| formula | space group | case | method | remark | surface energy [J/m2] |
|---|---|---|---|---|---|
| SrMgAl4(10-10) surface | P6/mmm | film 12.0 angstroms in thickness | r2SCAN | - | 1.02 |
| Sr4SnP | P4/mmm | (101) surface, 8.7 Å film | HSE06 | doubtful: it includes the strain energy of another functional's geometry | 0.41 |